First-principles data

According to PBEsol ΔSCF on r2SCAN+rVV10 geometries, a Cl atom (in Cl3Ti; bonded to Ti, and to 2 Y of the surface; one of 2 alike) of the adsorbed product of the step O-H* + TiCl4 → O-TiCl3* + HCl on Y2O3(111) (bixbyite, hydroxylated, bridging OH: 3.1 nm⁻²) (coverage 0.52 × 10¹⁴ cm⁻²) (remark: not checked against measurements; the product may have lower forms) has a Cl 2p3/2 binding energy shift relative to Cl bonded to Ti in gas-phase TiCl4 of -3.29 eV.